| Compound | Space group | System | Method | Remark | Result |
|---|---|---|---|---|---|
| alpha-Al2O3 | R-3c | Ca on Al's site next to a vacancy of Al | HSE06 hybrid DFT | Ca_Al–v_Al can rearrange into a lower defect | total magnetisation (charge state -2) 0 μB; total magnetisation (charge state -3) 1 μB |
| wurtzite AlN | P63mc | Ca on Al's site next to Mg on Al's site | HSE06 hybrid DFT | another spin is within 0.1 eV | total magnetisation (charge state +1) 1 μB; total magnetisation (charge state 0) 2 μB |